{"compound": "Ta₃Co₂NiSi₃", "space_group": "P3m1, #156", "method": "DFT (PBE)", "density of states within about 0.2 eV of the Fermi energy [states/eV per atom]": 0.419}
{"compound": "chalcopyrite AgAlS₂", "space_group": "I-42d, #122", "method": "DFT (PBE)", "softest optical mode frequency at q = 0 (negative if unstable) [1/cm]": 37.06, "mean clamped-ion dielectric constant": 5.791, "directionally averaged long-wavelength refractive index": 2.406, "experimental value": "refractive index 2.3 (chalcopyrite)"}
{"compound": "NaCsGeCl6", "space_group": "F-43m", "system": "-0.8% biaxial strain in the (110) plane", "method": "DFT (PBEsol)", "calculated E_gap [eV]": 1.5}
{"compound": "RbCoPBr", "space_group": "Cc, #9", "method": "r2SCAN meta-GGA", "net magnetization [μB/atom]": 0.5}
{"compound": "Sn2PtS5Se", "space_group": "P3m1", "method": "DFT-LDA", "electron effective mass m* [m_0]": 0.37}
{"compound": "V₂WMo₂C₅", "space_group": "R-3m, #166", "method": "DFT (PBEsol)", "volume [Å³ per atom]": 10}
{"compound": "LiSbO2", "space_group": "P4mm", "system": "+0.8% uniaxial strain along [110]", "method": "rev-vdW-DF2", "volume [Å³ per atom]": 15}
{"compound": "Ta₃VN₄O₄", "space_group": "Cm, #8", "system": "under uniaxial strain of +1.5% in the [010] direction", "method": "r2SCAN meta-GGA", "longest center-to-vertex distance in the Ta coordination polyhedron [Å]": 2.278, "strain averaged over the two transverse directions [%]": -0.419}
{"compound": "ordered Sn₀.₃₇₅Ge₀.₆₂₅", "space_group": "P3m1, #156", "system": "-1% (0001) biaxial strain", "method": "GFN1-xTB (tight binding)", "E_strain [meV per atom]": 0.971, "mean in-plane stress σ_∥ (positive = tensile) [GPa]": -0.757}
{"compound": "Nb₂MoN₃", "space_group": "P-6m2, #187", "system": "under uniaxial strain of +1.5% in the [1-100] direction", "method": "r2SCAN meta-GGA", "volume [Å³ per atom]": 11}
{"compound": "MgCoGeO₄", "space_group": "Imma, #74", "system": "-0.5% (010) biaxial strain", "method": "DFT-LDA", "net magnetization [μB/atom]": 0.0}
{"compound": "cubic TiO₂", "space_group": "Fm-3m, #225", "method": "r2SCAN meta-GGA", "calculated E_gap [eV]": 1.7, "experimental value": "TiO2 (anatase, I41/amd): band gap 3.3 eV (approximate value)"}
{"compound": "In₂GaAlAs₄", "space_group": "R3m, #160", "method": "DFT-LDA", "ΔE_f [eV atom⁻¹]": -0.3}
{"compound": "ordered Ga₀.₈Al₀.₂As", "space_group": "Cm, #8", "system": "under uniaxial strain of -1% in the [010] direction", "method": "DFT (PBE)", "calculated direct gap E_g,dir [eV]": 0.444, "experimental value": "Ga0.8Al0.2As (alloy, F-43m): band gap 1.76 eV (film, low temperature, -400 mV bias, photocurrent onset)"}
{"compound": "NbMoS4", "system": "sheet", "method": "PET-OMAD-S (machine-learned potential)", "ΔE_f [eV atom⁻¹]": -1.0}
{"compound": "orthorhombic LaInO3", "space_group": "Pnma", "system": "+1.5% uniaxial strain along [010], other dimensions held", "method": "DFT (PBE)", "electron effective mass m* [m_0]": 0.47}
{"compound": "Tl₂BiSbS₄", "space_group": "C2/m, #12", "method": "DFT (PBEsol)", "ΔE_f [eV atom⁻¹]": -0.4}
{"compound": "GaAlAsSb", "space_group": "P3m1, #156", "system": "+2% (0001) biaxial strain", "method": "HSE06 hybrid DFT", "calculated direct gap E_g,dir [eV]": 0.874}
{"compound": "TiTa", "space_group": "R-3m", "method": "DFT-LDA", "volume [Å³ per atom]": 17}
{"compound": "Bi₄SbO₄I", "space_group": "C2/m, #12", "method": "DFT-LDA", "density of states within about 0.2 eV of the Fermi energy [states/eV per atom]": 0.086}
{"compound": "Zn₃SSeTe", "space_group": "P3m1, #156", "system": "+1.5% (0001) biaxial strain", "method": "Stillinger-Weber (force field)", "E_strain [meV per atom]": 6.089, "mean in-plane stress σ_∥ (positive = tensile) [GPa]": 2.624}
{"compound": "CoNiB", "space_group": "Ima2, #46", "system": "-0.8% (001) biaxial strain", "method": "DFT (PBEsol)", "longest center-to-vertex distance in the Co coordination polyhedron [Å]": 2.644, "(001) out-of-plane strain [%]": 0.776}
{"compound": "ordered HgS₀.₂₅Se₀.₇₅", "space_group": "P3m1, #156", "method": "DFT-LDA", "remark": "doubtful: it includes the strain energy of another functional's geometry", "ΔE_f [eV atom⁻¹]": -0.2}
{"compound": "R-Nb₂O₅", "method": "MACE-MPA-0+D3(BJ) (machine-learned potential)", "total-energy difference E − E_C2/c [meV per atom]": 6.99}